First-principles data

optB88-vdW//r2SCAN+rVV10 gives the reaction Mo(CO)6 → Mo(CO)5* + CO on chlorinated monoclinic HfO2(-111), with 2.3 terminal Cl and 6.9 bridging Cl per nm² (1.31 nm² cell) (remark: r2SCAN+rVV10 missed its lab check on barriers; includes the strain of a crowded layer) a transition-state energy relative to the adsorbed state of 1.42 eV and an energy of the transition state with respect to the separated reactants of 0.85 eV.